SrCd$_{4}$ [I4/mmm, No. 139]; DFT (r2SCAN); mean atomic volume 26.7 Å3/atom